r2SCAN meta-GGA predicts that Sc₂Ir₃Ge in P6₃/mmc has a magnetic moment of 0.00 μB/atom.
r2SCAN meta-GGA predicts that BaSc₄Au₃Pb in P4/nmm has a calculated density of 8.34 g/cc, a formation energy with respect to competing phases of 12 meV per atom, a cohesive energy of the solid of 4.26 eV atom⁻¹ and a density of states at the Fermi energy of 0.53 per eV per atom.